According to LAK on r2SCAN geometries, an O atom (bonded to 2 In and 2 Ga; 3.41 Å from the defect) at an O vacancy (charge +2; the missing O was bonded to 2 In and 1 Zn; nearest metals Zn at 2.1 Å, In at 2.2 Å, In at 2.4 Å, Ga at 3.1 Å and Ga at 3.4 Å) in amorphous InGaZnO$_{4}$ (remark: such values missed their lab check; a learned potential made the glass; the sign means little, as η is near 1) has a quadrupole coupling C_Q of ¹⁷O of 2.67 MHz.